PBE0-D3(BJ)/SMD//B3LYP-D4 predicts that the aqueous cleavage of the Ge-Si bond of Ge(GeH3)(SiH3)(OH)-SiH3 (a cluster model of SiGe) by water (3 further explicit waters, in pure water, an alternative to the lowest path found, direct path with no adduct) (remark: this method missed its lab check; rough, as a constrained structure stands in for a saddle; ωB97M-V's barriers for Ge and SiGe are far above those from measured etch rates) has a Gibbs energy barrier at 25 °C (largest rise from the reactants or any minimum reached first) of 167.1 kJ/mol.

LC-ωPBE-D3(BJ)/SMD//B3LYP-D4 gives the aqueous cleavage of the Hf-O bond of Hf(OH)3-OY(OH)2(H2O) (a cluster model of doped or mixed HfO2) by OH⁻ (hydrolytic pathway, 1 M etchant, 3 added explicit waters) (remark: this method missed its lab check; the metal has fewer neighbors than in many solids, so may react far more easily than its film; the metal may hold too few waters; ωB97M-V's barriers on metals are below measured ones; forms with a further bridge, which can be much lower, were left out) a Gibbs energy barrier at 25 °C (largest rise from the reactants or any minimum reached first) of 62.8 kJ/mol and a log10 of the Eyring rate per bond in s⁻¹ (25 °C, 1 mol/L of etchant) of 1.8.

PBE0-D3(BJ)/SMD//B3LYP-D4 gives aqueous Si-C hydrolysis of low-k OSG (cluster model SiF3-CH3) (alternative associative route rather than the lowest found, in neat water with 3 additional explicit waters) (remark: this method missed its lab check) a Gibbs energy barrier at 25 °C (largest rise from the reactants or any minimum reached first) of 147.5 kJ/mol.

ωB97M-V/SMD//B3LYP-D4 predicts that the splitting of the germanium–oxygen bond in Ge(OH)3-OH by an F⁻ ion in water (3 additional explicit H₂O, etchant at 1 mol L⁻¹, alternative pathway (associative) rather than the lowest found) (remark: this method missed its lab check) has a Gibbs energy barrier at 25 °C (largest rise from the reactants or any minimum reached first) of 71.3 kJ/mol.

ωB97M-V/SMD//B3LYP-D4 gives solution-phase Ge–H scission by HF (germanium model cluster GeH(GeH3)2–H, water as solvent) (2 extra explicit H2O, [etchant] = 1 M, direct route, no adduct) (remark: this method missed its lab check; ωB97M-V's barriers for Ge and SiGe are far above those from measured etch rates) a Gibbs energy barrier at 25 °C (largest rise from the reactants or any minimum reached first) of 153.7 kJ/mol, a log10 of the Eyring rate per bond in s⁻¹ (25 °C, 1 mol/L of etchant) of -14.1 and a log10 of the second-order Eyring rate constant per bond in L mol⁻¹ s⁻¹ (25 °C, dilute limit) of -14.1.

PBE0-D3(BJ)/SMD//B3LYP-D4 gives the aqueous oxidation of the Si-H bond of Si(SiH3)3-H (a cluster model of silicon) by H2O2 with HF (1 mol dm⁻³ preassociated etchant, 3 further water molecules treated explicitly, oxidation in one elementary step) (remark: this method missed its lab check; B3LYP-D4 and ωB97M-V disagree, so the saddle may be misplaced) a Gibbs energy barrier at 25 °C (largest rise from the reactants or any minimum reached first) of 129.9 kJ/mol and a log10 of the Eyring rate per bond in s⁻¹ (25 °C, 1 mol/L of preassociated etchant) of -10.0.

r²SCAN-D4/SMD//B3LYP-D4 gives the aqueous reaction Si(NHSiH3)F2-NHSiH3 + HF2⁻ (Si–N scission, SiN_x cluster model) (3 additional explicit H₂O, etchant at 1 mol L⁻¹, alternative pathway (associative) rather than the lowest found) (remark: this method missed its lab check; ωB97M-V's Si-N barriers are far below those from measured etch rates) a Gibbs energy barrier at 25 °C (largest rise from the reactants or any minimum reached first) of 29.2 kJ/mol.

ωB97M-V/SMD//B3LYP-D4 predicts that the aqueous oxidation of the Si-Si bond of SiH3-SiH3 (a cluster model of silicon) by H2O2 with NH3 (nonconcerted oxidation, 3 additional explicit H₂O, 1 M preformed etchant complex) (remark: this method missed its lab check) has a Gibbs energy barrier at 25 °C (largest rise from the reactants or any minimum reached first) of 86.2 kJ/mol and a log10 of the Eyring rate per bond in s⁻¹ (25 °C, 1 mol/L of preassociated etchant) of -2.3.

PBE0-D3(BJ)/SMD//B3LYP-D4 gives Si-Br bond breaking in SiH3-Br (etch species: HF2⁻, solvent: water) (3 added explicit waters, c(etchant) = 1 mol/L, along the associative path) (remark: this method missed its lab check; rough, as its top isn't a saddle) a Gibbs energy barrier at 25 °C (largest rise from the reactants or any minimum reached first) of 29.7 kJ/mol and a log10 of the Eyring rate per bond in s⁻¹ (25 °C, 1 mol/L of etchant) of 7.6.

ωB97M-V/C-PCM//B3LYP-D4 gives Ga–P bond cleavage in GaCl2(H2O)-PH2 (a cluster model of GaP) by HBr in aqueous solution (explicit solvation by 3 extra waters, 1 molar etchant in preassociated form, bond from metal to entering group formed first) (remark: this method missed its lab check; the metal has fewer neighbors than in many solids, so may react far more easily than its film; the metal may hold too few waters; ωB97M-V's barriers on metals are below measured ones) a Gibbs energy barrier at 25 °C (largest rise from the reactants or any minimum reached first) of 38.9 kJ/mol and a log10 of the Eyring rate per bond in s⁻¹ (25 °C, 1 mol/L of preassociated etchant) of 6.0.

ωB97M-V/C-PCM//B3LYP-D4 gives the aqueous cleavage of the Si-Ge bond of Si(SiH3)2(OH)-GeH3 (a cluster model of SiGe) by F⁻ (3 further explicit waters, etchant at 1 mol/L, associative path) (remark: this method missed its lab check; rough, as its top isn't a saddle; a lower path may exist; ωB97M-V's barriers for Ge and SiGe are far above those from measured etch rates) a Gibbs energy barrier at 25 °C (largest rise from the reactants or any minimum reached first) of 52.9 kJ/mol and a log10 of the Eyring rate per bond in s⁻¹ (25 °C, 1 mol/L of etchant) of 3.5.

ωB97M-V/SMD//B3LYP-D4 predicts that aqueous-phase acidic hydrolysis of the silicon–nitrogen bond by H3O⁺ in silicon nitride modeled as the Si(NH2)2F-N(SiH3)2 cluster (3 added explicit waters, c(etchant) = 1 mol/L, along the associative path) (remark: this method missed its lab check; probably overstates the barrier, as another protonated group would leave first; ωB97M-V's Si-N barriers are far below those from measured etch rates) has a Gibbs energy barrier at 25 °C (largest rise from the reactants or any minimum reached first) of 46.0 kJ/mol and a log10 of the Eyring rate per bond in s⁻¹ (25 °C, 1 mol/L of etchant) of 4.7.

LC-ωPBE-D3(BJ)/SMD//B3LYP-D4 gives attack by HF(aq) on the SiON model cluster Si(OSiH3)2(NH2)-NHSiH3 with rupture of the Si–N bond (3 added explicit waters, c(etchant) = 1 mol/L, along the associative path) (remark: this method missed its lab check; probably overstates the barrier, as another protonated group would leave first; ωB97M-V's Si-N barriers are far below those from measured etch rates) a Gibbs energy barrier at 25 °C (largest rise from the reactants or any minimum reached first) of 46.4 kJ/mol and a log10 of the Eyring rate per bond in s⁻¹ (25 °C, 1 mol/L of etchant) of 4.7.

ωB97M-V/SMD//B3LYP-D4 predicts that the aqueous cleavage of the Si-O bond of SiF3-OSO2OH (a cluster model of SiO2 in sulfuric acid) by F⁻ (3 further explicit waters, etchant at 1 mol/L, an alternative to the lowest path found, associative path) (remark: this method missed its lab check) has a Gibbs energy barrier at 25 °C (largest rise from the reactants or any minimum reached first) of 23.8 kJ/mol.

LC-ωPBE-D3(BJ)/SMD//B3LYP-D4 gives the aqueous cleavage of the Si-O bond of Si(OH)3-OSO2OH (a cluster model of SiO2 in sulfuric acid) by H3PO4 (3 further explicit waters, etchant at 1 mol/L, an alternative to the lowest path found, associative path) (remark: this method missed its lab check) a Gibbs energy barrier at 25 °C (largest rise from the reactants or any minimum reached first) of 39.5 kJ/mol.

PBE0-D3(BJ)/SMD//B3LYP-D4 gives the aqueous cleavage of the Si-O bond of Si(NHSiH3)2(OH)-OSiH3 (a cluster model of silicon oxynitride) by HF (3 further explicit waters, etchant at 1 mol/L, associative path) (remark: this method missed its lab check) a Gibbs energy barrier at 25 °C (largest rise from the reactants or any minimum reached first) of 55.4 kJ/mol and a log10 of the Eyring rate per bond in s⁻¹ (25 °C, 1 mol/L of etchant) of 3.1.